DFT results

Calculations on sphalerite (SZn) (+3% equibiaxial strain in (001), other strain components zero) with PBEsol yield a hole mass (harmonic mean over directions) of 0.341 m_e, an energy relative to the unstrained cell of 16.50 meV/atom and a mean in-plane stress, positive in tension of 4.537 GPa. Experimentally, unstrained SZn (zincblende, F-43m) has a hole mass of 0.59 m_e (300 K).
Calculations on antiperovskite Ca₃NSb (uniaxial [001] strain of -0.8%) with PET-OMAD-S (machine-learned potential) yield an energy relative to the unstrained cell of 0.565 meV/atom and a uniaxial stress, positive in tension of -1.024 GPa.
Calculations on chalcopyrite LiGaTe2 (I-42d) (at 1 GPa) with optB88-vdW yield a hole mass (harmonic mean over directions) of 0.314 m_e.
Calculations on fluorite-type H₂Nb (uniaxial [001] strain of -2.4%) with PBE yield a density of states within about 0.2 eV of the Fermi level of 0.326 states/eV per atom and a mean Fermi velocity of 5.474 10⁵ m/s.